{"compound": "K3BrF2", "space_group": "Immm", "method": "r²SCAN+rVV10", "valence-band separation E_v1 − E_v2 [eV]": 0.26}
{"compound": "C12H30N4O4", "space_group": "P-1", "method": "r²SCAN+rVV10", "valence-band separation E_v1 − E_v2 [eV]": 0.00}
{"compound": "Pb₄SnTeS₄", "space_group": "#160", "method": "r²SCAN+rVV10", "valence-band separation E_v1 − E_v2 [eV]": 0.69}
{"compound": "SrYCuTeS₂", "space_group": "#63", "method": "r²SCAN+rVV10", "valence-band separation E_v1 − E_v2 [eV]": 0.23}
{"compound": "half-Heusler TiPdSn", "space_group": "F-43m", "method": "r²SCAN", "valence-band separation E_v1 − E_v2 [eV]": 0.00}
{"compound": "Sr3PtP2", "space_group": "Pnma", "method": "r²SCAN+rVV10", "valence-band separation E_v1 − E_v2 [eV]": 0.00}
{"compound": "CsAgCaCl₄", "space_group": "#11", "method": "r²SCAN+rVV10", "valence-band separation E_v1 − E_v2 [eV]": 0.02}
{"compound": "Cs₃PmAc₂Te₆", "space_group": "#12", "method": "r²SCAN+rVV10", "valence-band separation E_v1 − E_v2 [eV]": 0.00}
{"compound": "Y₃SbO₇", "space_group": "#63", "method": "r²SCAN", "valence-band separation E_v1 − E_v2 [eV]": 0.13}
{"compound": "langasite-type Ba₃Ga₃NbSi₂O₁₄", "method": "r²SCAN", "valence-band separation E_v1 − E_v2 [eV]": 0.03}
{"compound": "NaBi2SbO6", "space_group": "R3", "method": "r²SCAN", "valence-band separation E_v1 − E_v2 [eV]": 0.21}
{"compound": "C₈H₆F₃N₅O₂", "space_group": "#2", "method": "r²SCAN+rVV10", "valence-band separation E_v1 − E_v2 [eV]": 0.01}
{"compound": "KPb₂InCl₆", "space_group": "#146", "method": "r²SCAN+rVV10", "valence-band separation E_v1 − E_v2 [eV]": 0.78}
{"compound": "Ca3CrN4", "space_group": "Pbca", "method": "r²SCAN", "valence-band separation E_v1 − E_v2 [eV]": 0.00}
{"compound": "MgNb₄O₁₀", "space_group": "#1", "method": "r²SCAN", "valence-band separation E_v1 − E_v2 [eV]": 2.70}
{"compound": "CsRbPdSe₂", "space_group": "#44", "method": "r²SCAN+rVV10", "valence-band separation E_v1 − E_v2 [eV]": 0.36}
{"compound": "CsTlPbS₂", "space_group": "#12", "method": "r²SCAN+rVV10", "valence-band separation E_v1 − E_v2 [eV]": 0.18}
{"compound": "CuIn₅Se₈", "space_group": "#5", "method": "r²SCAN+rVV10", "valence-band separation E_v1 − E_v2 [eV]": 0.03}
{"compound": "TmP5O14", "space_group": "C2/c", "method": "r²SCAN", "valence-band separation E_v1 − E_v2 [eV]": 0.00}
{"compound": "SbB₃O₆", "space_group": "#5", "method": "r²SCAN", "valence-band separation E_v1 − E_v2 [eV]": 0.75}
{"compound": "C11H10N2O5S", "space_group": "P-1", "method": "r²SCAN+rVV10", "valence-band separation E_v1 − E_v2 [eV]": 0.09}
{"compound": "Ba2NCl", "space_group": "R-3m", "method": "r²SCAN+rVV10", "valence-band separation E_v1 − E_v2 [eV]": 0.23}
{"compound": "Dy₄Si₃S₁₂", "space_group": "#14", "method": "r²SCAN", "valence-band separation E_v1 − E_v2 [eV]": 0.00}
{"compound": "Y(OH)Se", "space_group": "#11", "method": "r²SCAN", "valence-band separation E_v1 − E_v2 [eV]": 0.37}
{"compound": "GaCl₂F", "space_group": "#52", "method": "r²SCAN+rVV10", "valence-band separation E_v1 − E_v2 [eV]": 0.00}
{"compound": "Ba2ZnSbAs", "space_group": "P21/m", "method": "r²SCAN+rVV10", "valence-band separation E_v1 − E_v2 [eV]": 0.39}
{"compound": "Sr₂GaTaO₆", "space_group": "#87", "method": "r²SCAN", "valence-band separation E_v1 − E_v2 [eV]": 0.00}
{"compound": "Cs₃Li₂ScBr₈", "space_group": "#164", "method": "r²SCAN+rVV10", "valence-band separation E_v1 − E_v2 [eV]": 0.00}
{"compound": "C₈H₇BrClNO", "space_group": "#14", "method": "r²SCAN+rVV10", "valence-band separation E_v1 − E_v2 [eV]": 0.00}
{"compound": "Cs₅IBr₄", "space_group": "#139", "method": "r²SCAN+rVV10", "valence-band separation E_v1 − E_v2 [eV]": 0.00}
{"compound": "C₁₆H₁₂Cl₂N₄Zn", "space_group": "#2", "method": "r²SCAN+rVV10", "valence-band separation E_v1 − E_v2 [eV]": 0.00}
{"compound": "beta-Er(BH₄)₃", "method": "r²SCAN", "valence-band separation E_v1 − E_v2 [eV]": 0.00}